Simulation summary

Crystal; Space group; System; Functional; Remark; Result
monoclinic hafnium oxide; P21/c, no. 14; F_O–Zr_Hf, most stable geometry for each charge state; HSE06; "the supercell may bias an open shell's anisotropy; its two charges lie on unlike sites or axes; not checked against measurements"; "(0/-1) charge transition level above the VBM at -1.5% hydrostatic volume change 5.658 eV; (0/-1) charge transition level above the VBM at +1.5% hydrostatic volume change 5.589 eV; (0/-1) charge transition level above the VBM at -2% biaxial strain in the (001) plane 5.807 eV; (0/-1) charge transition level above the VBM at +2% biaxial strain in the (001) plane 5.470 eV; defect level E(0/-1) − Ev, uniaxially stressed along [100] to -1% strain 5.673 eV; defect level E(0/-1) − Ev, uniaxially stressed along [100] to +1% strain 5.560 eV"
silicon; -; Au_Si–H_i, most stable geometry for each charge state; HSE06; the spin is unsure; "(+1/0) charge transition level above the VBM at -1.5% hydrostatic volume change 0.238 eV; (+1/0) charge transition level above the VBM at +1.5% hydrostatic volume change 0.240 eV; charge transition level ε(+1/0) relative to the VBM at -2% biaxial strain in the (001) plane, most favorable defect orientation 0.240 eV; charge transition level ε(+1/0) relative to the VBM at +2% biaxial strain in the (001) plane, most favorable defect orientation 0.216 eV; defect level E(+1/0) − Ev in the most stable orientation, uniaxially stressed along [110] to -1% strain 0.212 eV; defect level E(+1/0) − Ev in the most stable orientation, uniaxially stressed along [110] to +1% strain 0.233 eV"
beta-silicon nitride; -; C_Si–Ge_Si, most stable geometry for each charge state; HSE06; "the supercell may bias an open shell's anisotropy; a charge isn't stable at this strain; not checked against measurements"; "(-1/-2) charge transition level above the VBM at -1.5% hydrostatic volume change 4.240 eV; (-1/-2) charge transition level above the VBM at +2% biaxial strain in the (001) plane 3.943 eV"
monoclinic gallium oxide; -; Be_Ga–S_O, most stable geometry for each charge state; HSE06; not checked against measurements; "(+1/-1) charge transition level above the VBM at -1.5% hydrostatic volume change 2.103 eV; (+1/-1) charge transition level above the VBM at +1.5% hydrostatic volume change 2.084 eV; (+1/-1) charge transition level above the VBM at -2% biaxial strain in the (001) plane 2.110 eV; (+1/-1) charge transition level above the VBM at +2% biaxial strain in the (001) plane 1.973 eV; defect level E(+1/-1) − Ev, uniaxially stressed along [100] to -1% strain 2.111 eV; defect level E(+1/-1) − Ev, uniaxially stressed along [100] to +1% strain 2.070 eV"
cubic scandium oxide; Ia-3, no. 206; N_O–Zr_Sc, most stable geometry for each charge state; HSE06; "the supercell may bias an open shell's anisotropy; not checked against measurements"; "(+1/0) charge transition level above the VBM at -1.5% hydrostatic volume change 1.636 eV; (+1/0) charge transition level above the VBM at +1.5% hydrostatic volume change 1.658 eV; charge transition level ε(+1/0) relative to the VBM at -2% biaxial strain in the (001) plane, most favorable defect orientation 1.619 eV; charge transition level ε(+1/0) relative to the VBM at +2% biaxial strain in the (001) plane, most favorable defect orientation 1.607 eV; defect level E(+1/0) − Ev in the most stable orientation, uniaxially stressed along [110] to -1% strain 1.630 eV; defect level E(+1/0) − Ev in the most stable orientation, uniaxially stressed along [110] to +1% strain 1.635 eV"
magnesium oxide; -; Sc_Mg–H_i, most stable geometry for each charge state; HSE06; "the pair may not be bound; not checked against measurements"; "(+2/0) charge transition level above the VBM at -1.5% hydrostatic volume change 4.018 eV; (+2/0) charge transition level above the VBM at +1.5% hydrostatic volume change 4.010 eV; charge transition level ε(+2/0) relative to the VBM at -2% biaxial strain in the (001) plane, most favorable defect orientation 3.958 eV; charge transition level ε(+2/0) relative to the VBM at +2% biaxial strain in the (001) plane, most favorable defect orientation 3.973 eV; defect level E(+2/0) − Ev in the most stable orientation, uniaxially stressed along [110] to -1% strain 3.991 eV; defect level E(+2/0) − Ev in the most stable orientation, uniaxially stressed along [110] to +1% strain 3.977 eV"
germanium; -; Nb_Ge, most stable geometry for each charge state; HSE06; -; "(0/-1) charge transition level above the VBM at -1.5% hydrostatic volume change 0.152 eV; (0/-1) charge transition level above the VBM at +1.5% hydrostatic volume change 0.137 eV; charge transition level ε(0/-1) relative to the VBM at -2% biaxial strain in the (001) plane, most favorable defect orientation 0.124 eV; defect level E(0/-1) − Ev in the most stable orientation, uniaxially stressed along [110] to -1% strain 0.097 eV; defect level E(0/-1) − Ev in the most stable orientation, uniaxially stressed along [110] to +1% strain 0.105 eV"
aluminum nitride; -; C_N–Sc_Al, most stable geometry for each charge state; HSE06; "the pair may not be bound; not checked against measurements"; "(0/-1) charge transition level above the VBM at -1.5% hydrostatic volume change 2.175 eV; (0/-1) charge transition level above the VBM at +1.5% hydrostatic volume change 2.147 eV; (0/-1) charge transition level above the VBM at -2% biaxial strain in the (001) plane 2.354 eV; (0/-1) charge transition level above the VBM at +2% biaxial strain in the (001) plane 1.963 eV; defect level E(0/-1) − Ev in the most stable orientation, uniaxially stressed along [100] to -1% strain 2.199 eV; defect level E(0/-1) − Ev in the most stable orientation, uniaxially stressed along [100] to +1% strain 2.123 eV"
gallium nitride; -; Ge_Ga–Li_Ga, most stable geometry for each charge state; HSE06; not checked against measurements; "(0/-1) charge transition level above the VBM at -1.5% hydrostatic volume change 0.802 eV; (0/-1) charge transition level above the VBM at +1.5% hydrostatic volume change 0.853 eV; (0/-1) charge transition level above the VBM at -2% biaxial strain in the (001) plane 0.655 eV; (0/-1) charge transition level above the VBM at +2% biaxial strain in the (001) plane 0.832 eV; defect level E(0/-1) − Ev in the most stable orientation, uniaxially stressed along [100] to -1% strain 0.764 eV; defect level E(0/-1) − Ev in the most stable orientation, uniaxially stressed along [100] to +1% strain 0.818 eV"
baddeleyite (zirconia); -; Cl_O–Sr_Zr, most stable geometry for each charge state; HSE06; "the supercell may bias an open shell's anisotropy; unreliable, as a carrier is only weakly bound; not checked against measurements"; "(-1/-2) charge transition level above the VBM at -1.5% hydrostatic volume change 5.124 eV; (-1/-2) charge transition level above the VBM at +1.5% hydrostatic volume change 5.042 eV; (-1/-2) charge transition level above the VBM at -2% biaxial strain in the (001) plane 5.184 eV; (-1/-2) charge transition level above the VBM at +2% biaxial strain in the (001) plane 5.013 eV; defect level E(-1/-2) − Ev, uniaxially stressed along [100] to -1% strain 5.116 eV; defect level E(-1/-2) − Ev, uniaxially stressed along [100] to +1% strain 5.033 eV"
theta-alumina; -; Mg_Al–Mg_Al, most stable geometry for each charge state; HSE06; "the supercell may bias an open shell's anisotropy; its two charges lie on unlike sites or axes; not checked against measurements"; "(+1/0) charge transition level above the VBM at -1.5% hydrostatic volume change 0.497 eV; (+1/0) charge transition level above the VBM at +1.5% hydrostatic volume change 0.548 eV; (+1/0) charge transition level above the VBM at -2% biaxial strain in the (001) plane 0.364 eV; defect level E(+1/0) − Ev, uniaxially stressed along [100] to -1% strain 0.436 eV; defect level E(+1/0) − Ev, uniaxially stressed along [100] to +1% strain 0.617 eV"
ordered Hf0.5Zr0.5O2; Pc, no. 7; Al_Hf–W_Hf, atomically ordered alloy, global-minimum geometry for each charge state q; HSE06; "the supercell may bias an open shell's anisotropy; not checked against measurements"; "(+1/0) charge transition level above the VBM at -1.5% hydrostatic volume change 3.367 eV; (+1/0) charge transition level above the VBM at +1.5% hydrostatic volume change 3.363 eV; (+1/0) charge transition level above the VBM at -2% biaxial strain in the (001) plane 3.351 eV; defect level E(+1/0) − Ev, uniaxially stressed along [100] to -1% strain 3.313 eV; defect level E(+1/0) − Ev, uniaxially stressed along [100] to +1% strain 3.405 eV"
zinc-blende SiGe; F-43m; W on Si's site, an ordered alloy, in its lowest form at each charge; HSE06; "the same atoms are lower as another defect; the spin is unsure; not checked against measurements"; "(0/-1) charge transition level above the VBM at -1.5% hydrostatic volume change 1.044 eV; (0/-1) charge transition level above the VBM at +1.5% hydrostatic volume change 1.055 eV; defect level E(0/-1) − Ev in the most stable orientation, uniaxially stressed along [110] to -1% strain 0.965 eV; defect level E(0/-1) − Ev in the most stable orientation, uniaxially stressed along [110] to +1% strain 1.003 eV"
cubic Y2O3; Ia-3; Ca on Y's site next to N on O's site, in its lowest form at each charge; HSE06; "the supercell may bias an open shell's anisotropy; not checked against measurements"; "(+2/+1) charge transition level above the VBM at -1.5% hydrostatic volume change 1.991 eV; (+2/+1) charge transition level above the VBM at +1.5% hydrostatic volume change 2.117 eV; charge transition level ε(+2/+1) relative to the VBM at -2% biaxial strain in the (001) plane, most favorable defect orientation 1.844 eV; charge transition level ε(+2/+1) relative to the VBM at +2% biaxial strain in the (001) plane, most favorable defect orientation 2.049 eV; defect level E(+2/+1) − Ev in the most stable orientation, uniaxially stressed along [110] to -1% strain 2.010 eV; defect level E(+2/+1) − Ev in the most stable orientation, uniaxially stressed along [110] to +1% strain 2.047 eV"
zinc-blende GaAs; F-43m; Te on As's site next to a vacancy of Ga, in its lowest form at each charge; HSE06; the spin is unsure; "(0/-1) charge transition level above the VBM at -1.5% hydrostatic volume change 0.259 eV; (0/-1) charge transition level above the VBM at +1.5% hydrostatic volume change 0.286 eV; charge transition level ε(0/-1) relative to the VBM at +2% biaxial strain in the (001) plane, most favorable defect orientation 0.186 eV; defect level E(0/-1) − Ev in the most stable orientation, uniaxially stressed along [110] to -1% strain 0.204 eV; defect level E(0/-1) − Ev in the most stable orientation, uniaxially stressed along [110] to +1% strain 0.244 eV"
zinc telluride; -; V_Te–V_Te, most stable geometry for each charge state; HSE06; "the pair may not be bound; not checked against measurements"; "(+4/+2) charge transition level above the VBM at -1.5% hydrostatic volume change 0.154 eV; (+4/+2) charge transition level above the VBM at +1.5% hydrostatic volume change 0.372 eV; charge transition level ε(+4/+2) relative to the VBM at -2% biaxial strain in the (001) plane, most favorable defect orientation 0.078 eV; charge transition level ε(+4/+2) relative to the VBM at +2% biaxial strain in the (001) plane, most favorable defect orientation 0.306 eV; defect level E(+4/+2) − Ev in the most stable orientation, uniaxially stressed along [110] to -1% strain 0.180 eV; defect level E(+4/+2) − Ev in the most stable orientation, uniaxially stressed along [110] to +1% strain 0.265 eV"